Simulation summary

crystal  space group  system  functional  result
SiGe5N8  Pm  +1.5% biaxial strain in (010), no Poisson relaxation  r2SCAN  mean distance to the nearest neighbour 1.820 Å; shortest distance from Si to its first shell of neighbours 1.755 Å; longest distance from Si to its first shell of neighbours 1.791 Å
AlSb  -  in the GaSb lattice  PBEsol  mean distance to the nearest neighbour 2.646 Å; mean distance from the Al site to its 4 nearest neighbours 2.646 Å